Calculations on InGa3Se2S2 in P3m1 with MACE-MPA-0+D3(BJ) (machine-learned potential) yield a min. optical phonon freq. at Γ (imag. as negative) of 25.12 cm⁻¹.

With MACE-MPA-0 (machine-learned potential), we obtain for InGaAlSb3 in P3m1 a min. optical phonon freq. at Γ (imag. as negative) of 36.85 cm⁻¹.